PdF₂ (palladium difluoride) (space group No. 205), (001) surface plane, 7.9 Å thick layer; PET-OMat-S (machine-learned potential) (remark: doubtful: the cells may differ in a second way, such as a distortion that only some of them made, so their differences needn't come from the stated change); surface energy -0.18 J/m^2